Relaxed structures from a DFT study of the gas-phase silylation NbCp(CO)4 + SiH4 → Nb(SiH3)(CO)4 + CpH

They can include metastable forms and fragments. Learned potentials proposed many of the starting structures.

A free molecule (4 C, 3 H, 1 Nb, 4 O and 1 Si atoms, singlet), relaxed in ωB97X-D3(BJ):
13
pbc="F F F"
Nb -0.709 0.384 -0.209
C -0.462 2.314 0.607
O -0.246 3.344 1.052
C 0.643 0.082 1.249
O 1.389 -0.082 2.118
C -2.012 -0.503 1.283
O -2.609 -1.001 2.116
C 0.54 1.174 -1.713
O 1.259 1.58 -2.508
Si 0.671 -1.481 -0.811
H -0.883 -1.495 -1.136
H 0.987 -2.666 0.031
H 1.432 -1.652 -2.079

The products' complex (9 C, 9 H, 1 Nb, 4 O and 1 Si atoms, singlet), relaxed in ωB97X-D3(BJ):
24
pbc="F F F"
Nb 0.419 0.197 0.492
C -0.997 -1.519 -0.203
H -0.577 -2.512 -0.36
C -1.182 -0.526 -1.186
H -0.943 -0.687 -2.239
C -2.275 0.418 -0.702
H -3.283 0.013 -0.933
C -1.954 0.326 0.782
H -2.446 0.938 1.54
C -1.485 -0.991 1.051
H -1.527 -1.53 1.996
C 0.055 2.06 -0.459
O -0.085 3.052 -1.007
C 0.3 0.851 2.517
O 0.164 1.179 3.601
C 2.354 1.143 0.739
O 3.367 1.647 0.862
C 1.447 -1.567 1.093
O 2.029 -2.509 1.377
Si 1.977 -0.253 -1.606
H 3.417 -0.522 -1.314
H 1.479 -1.479 -2.298
H 1.972 0.84 -2.624
H -2.226 1.431 -1.119
